## W(110) (clean surface), surface W atom (bonded to 10 W, and to O and C of the adsorbate; level with the adsorbate-free surface's top heavy atom; one of 3 alike) beside intact adsorbed tricarbonyl(2,3-dimethylbutadiene)ruthenium, adsorbed at an areal density of 0.88/nm²
r2SCAN on r2SCAN+rVV10 geometries results
remark: at best metastable, as a reacted form is lower
W Bader charge (ground state): 0.33 e
Bader charge of W with the core hole (hole charge included): -0.24 e
range of initial-state W 4f7/2 core-level shifts among like atoms (max − min): 0.12 eV